Calculated properties

MnInF5 in C2/c / r2SCAN+U shifted to the HSE06 gap / refractive index at long wavelengths: 1.48 / electronic permittivity: 2.18 / refractive index at 589 nm: 1.49 / birefringence at long wavelengths: 0.026 / birefringence at 589 nm: 0.029 / Abbe number: 52
Rb2CeTbSe4 in P2/m / r2SCAN+rVV10 / mean electron mass: 1.70 electron masses
ScZrPd2 in P4/mmm / r2SCAN meta-GGA / nearest neighbours (Sc–Pd): 2.82 Å / nearest neighbours (Zr–Pd): 2.93 Å
Cs4HTeBr in I4mm / r2SCAN+rVV10 shifted to the HSE06 gap / refractive index at 589 nm (across c): 1.94 / refractive index at 589 nm (along c): 1.95
huntite-type cerium scandium borate / r2SCAN+U / electrons per atom (filled shells, Ce 5d): 1.0 / band centre from the valence band top (filled shells, Ce 5d): -4.96 eV / electrons per atom (filled shells, Ce 4f): 1.2 / band centre from the valence band top (filled shells, Ce 4f): -0.23 eV / electrons per atom (filled shells, Sc 3d): 1.1 / band centre from the valence band top (filled shells, Sc 3d): -5.10 eV
MnGeF6 in R-3 / r2SCAN+U / electrons per atom (filled shells, F 2p): 5.6 / band centre from the valence band top (filled shells, F 2p): -4.18 eV
RbLiUSe3 in P21/m / r2SCAN+rVV10 / volume: 29.6 Å³ per atom
Y6SnBi2Te3 in C2/m / r2SCAN+rVV10 / band centre from the Fermi level (filled shells, Bi 6s): -11.47 eV / electrons per atom (filled shells, Bi 6p): 3.9 / band centre from the Fermi level (filled shells, Bi 6p): -2.88 eV / electrons per atom (filled shells, Te 5s): 1.6 / band centre from the Fermi level (filled shells, Te 5s): -12.67 eV / electrons per atom (filled shells, Te 5p): 4.6
Ti4TaCo in Cmmm / r2SCAN meta-GGA / interband ε2 (0.5 eV): 83 / interband ε2 (0.75 eV): 51 / interband ε2 (1 eV): 35 / interband ε2 (1.25 eV): 27 / interband ε2 (1.5 eV): 26 / interband ε2 (2 eV): 24
CaZn4 in Cmcm / r2SCAN meta-GGA / mean Bader basin volume (Ca): 14.6 Å³ / mean Bader basin volume (Zn): 19.6 Å³
MgNiCo3O8 in R-3m / HSE06 hybrid DFT / computed band gap: 2.05 eV
CaAu2O4 in I41/a / r2SCAN meta-GGA / mean Bader basin volume (Ca): 11.8 Å³ / mean Bader basin volume (Au): 15.4 Å³ / mean Bader basin volume (O): 12.1 Å³